First-principles data

compound & symmetry & system & method & remark & result \\
\hline
TiRhZn & P-3m1 & (11-20) surface, 4.3 Å film & r2SCAN meta-GGA & - & surface energy per unit area 1.69 J/m^2 \\
TaTi$_{2}$C$_{2}$Si & P$\bar{3}$m1 & neutral B interstitial, 48-atom cell & r2SCAN meta-GGA & - & maximum change in position of a host atom 0.216 Å \\
La$_{2}$Ni$_{2}$GeAs & Amm2 & - & r2SCAN meta-GGA & - & DOS within ~0.4 eV of E$_{F}$ 0.651 states/eV per atom \\
Au-Zn-Al compound Au$_{8}$ZnAl$_{2}$ & P$\bar{1}$ & (0 0 1) surface, 6.6 Å film & PET-OMAD-S (machine-learned potential) & - & surface energy per unit area 0.89 J/m^2 \\
Ca4Pd2N & I4/mmm & - & PET-OMat-S (machine-learned potential) & - & bulk modulus B$_{0}$ 49 GPa \\
InGa$_{4}$NAs$_{4}$ (11$\bar{2}$0) surface & R3m & 3.9 Å film & HSE06 hybrid DFT & doubtful: it includes the strain energy of another functional's geometry & surface energy per unit area 0.46 J/m^2 \\
L12 PtNi$_{3}$ & Pm$\bar{3}$m & Ag substitutional on Ni, 1 in 24 & r2SCAN meta-GGA & - & DOS within ~0.4 eV of E$_{F}$ 1.107 states/eV per atom; degree of spin polarisation around E$_{F}$ -71.28 %; net spin magnetisation per cell 21.87 Bohr magnetons; maximum atom-resolved spin moment 0.927 Bohr magnetons \\
NaYO$_{2}$ (sodium yttrium oxide) & C2/c & neutral H interstitial, 32-atom cell & SOGGA & - & calculated largest eigenvalue gap in the neighborhood of the Fermi level 3.398 eV; calculated HOMO-LUMO gap 0.092 eV \\
ordered Ge$_{0.25}$Si$_{0.75}$ (0 0 1) surface & Pmmn & 21.9 Å film, hydrogen-capped & HSE06 hybrid DFT & - & calculated band gap 1.34 eV \\
ordered CuCoCl$_{3}$I$_{0.5}$Br$_{0.5}$ & P1 & - & r2SCAN meta-GGA & doubtful: it includes the strain energy of another functional's geometry & heat of formation -0.73 eV atom⁻¹ \\
TaNi4Ga & C2/m & (100) surface, 4.2 Å film & DFT (PBEsol) & - & work function 4.71 eV \\
gold zinc germanide Au$_{4}$ZnGe & Fddd & - & DFT (PBEsol) & - & lowest optical phonon frequency at Γ (imaginary shown as negative) 25.32 cm⁻¹ \\
Ag$_{3}$AsS$_{4}$ (silver thioarsenate) & Pmn2$_{1}$ & (1 0 0) surface, 11.6 Å film & MS0 & - & conduction band minimum below the vacuum level 4.28 eV \\
lanthanum zinc vanadium oxide La$_{2}$ZnVO$_{6}$ & R$\bar{3}$ & - & HSE06 hybrid DFT & doubtful & calculated largest eigenvalue gap in the neighborhood of the Fermi level 2.770 eV \\
ordered Ga$_{2}$P$_{0.5}$Sb$_{0.5}$Bi & P$\bar{4}$2m & - & rSCAN & - & DOS within ~0.4 eV of E$_{F}$ 0.067 states/eV per atom; excess enthalpy over a mechanical mixture of P$\bar{4}$3m Ga$_{4}$PBi$_{3}$ and P$\bar{4}$3m Ga$_{4}$PSb$_{3}$ 4.182 meV/atom \\
thallium tantalum fluoride TlTaF$_{6}$ & Fm$\bar{3}$m & (1 1 0) surface, 10.0 Å film & r2SCAN meta-GGA & - & calculated band gap 4.67 eV \\
Cu-Al compound Cu$_{8}$Al$_{3}$ & C2/m & - & DFT (PBEsol) & - & bulk modulus B$_{0}$ 151 GPa \\
A15 Ta3Au & Pm-3n & Co substituting for Au, 1 in 8 & BEEF-vdW & - & DOS within ~0.4 eV of E$_{F}$ 1.104 states/eV per atom \\
Pt-Au-Ga compound Pt$_{2}$AuGa$_{2}$ & P4/mbm & - & DFT (PBEsol) & - & DOS within ~0.2 eV of E$_{F}$ 0.247 states/eV per atom \\
ordered MoS$_{1.5}$Te$_{0.5}$ & C2/m & two-dimensional structure, 2 layers & r2SCAN+D3(BJ)-ATM & - & conduction band minimum below the vacuum level 4.80 eV \\
Mg-Sc-In compound MgSc$_{2}$In & Pmmm & (1 1 0) surface, 5.2 Å film & DFT (PBEsol) & - & surface energy per unit area 1.19 J/m^2 \\
ordered CdS$_{0.75}$Se$_{0.25}$ & C2/m & - & SevenNet-0 (machine-learned potential) & - & heat of formation -0.50 eV atom⁻¹ \\
MgCdHg2Se4 & I-42m & Ag substituting for Cd, 1 in 4 & r2SCAN+D4 & doubtful: it includes the strain energy of another functional's geometry & ΔE$_{sub}$ 1.98 eV \\
indium aluminum arsenide In$_{2}$AlAs$_{3}$ & Imm2 & (0 1 0) surface, 18.9 Å film & DFT-LDA & - & conduction band minimum below the vacuum level 4.55 eV \\
barium silver silicide BaAgSi & - & (11$\bar{2}$0)-oriented film, about 11 Å thick (on the ordered crystal's own axes), with Au for the outermost Ag & DFT (PBEsol) & - & work function 3.26 eV \\
YCoSb2 & P4/nmm & (100) surface, 8.5 Å film & r2SCAN meta-GGA & - & average nearest-neighbor distance 2.675 Å; vertical distance between the film's topmost and bottommost nuclei 7.180 Å; minimum atomic pair distance r$_{min}$ 2.463 Å \\
calcium hafnium oxide Ca$_{2}$Hf$_{3}$O$_{8}$ & C2/m & - & r2SCAN+rVV10 & doubtful: it includes the strain energy of another functional's geometry & heat of formation -3.77 eV atom⁻¹ \\
Cu$_{3}$SbSe$_{4}$ & I$\bar{4}$2m & Rh substitutional on Sb, 1 in 4 & GAM & - & DOS within ~0.4 eV of E$_{F}$ 0.384 states/eV per atom \\
Mg2La3Ga9 & C2/m & neutral Mg-on-Ga antisite (3-fold site), 28-atom cell & HISS & - & DOS within ~0.4 eV of E$_{F}$ 0.300 states/eV per atom \\
silver phosphide Ag$_{8}$P & I4/mmm & neutral P self-interstitial, 27-atom cell, Ag-rich & DFT-LDA & doubtful: it includes the strain energy of another functional's geometry & formation enthalpy -0.83 eV \\
NiAuSn4 & P4/mmm & - & HSE06 hybrid DFT & - & calculated band gap 0.00 eV \\
calcium manganese nickel arsenide Ca$_{2}$MnNi$_{4}$As$_{3}$ & P$\bar{4}$m2 & neutral Ni vacancy (site 2 of 3), 30-atom cell & DFT (PBEsol) & not the ground state & DOS within ~0.4 eV of E$_{F}$ 0.645 states/eV per atom; degree of spin polarisation around E$_{F}$ 3.55 %; net spin magnetisation per cell 10.87 Bohr magnetons; maximum atom-resolved spin moment 3.360 Bohr magnetons \\